First-principles data

Task: estimate the HSE12s result for PtCoCu2Al4 in I4/mmm.
Answer: computed band-gap energy 0.00 eV

Task: estimate the rVV10 result for an iridium atom occupying a niobium lattice site in monoclinic aluminium niobate in C2/m (x_Ir = 16.7%) (remark: doubtful).
Answer: computed largest energy gap near the Fermi level 1.165 eV